First-principles data

transition state of the gas-phase protolysis MgCp2 + HCl → MgCpCl + CpH, on the singlet potential energy surface; ωB97X-D3(BJ); interatomic distance R(Mg-C) of the cleaving bond 2.30 Å; Mayer bond order (MBO) of the Mg–C bond being broken 1.09; interatomic distance R(H-Cl) of the cleaving bond 1.32 Å; Mayer bond order (MBO) of the H–Cl bond being broken 0.82; distance between the Mg and Cl atoms of the bond being made 2.70 Å; Mayer bond order of the forming Mg-Cl bond 0.28